| formula | system | functional | remark | Cl 2p3/2 core-level binding energy (CLBE, from the surface's pre-adsorption vacuum level, aligned to one measured peak) [eV] |
|---|---|---|---|---|
| bare monoclinic HfO2(-111) | Cl atom (in Cl2Si; bonded to Si, and to Hf of the surface) of the adsorbed product of the step SiCl3* → SiCl2* + Cl* (earlier: Si2Cl6 dissociates at its bond to SiCl3; SiCl3 = trichlorosilyl), coverage 0.76 per nm² | PBEsol ΔSCF on r2SCAN+rVV10 geometries | its lab check passed, but had no case like this; the product may have lower forms | 205.41 |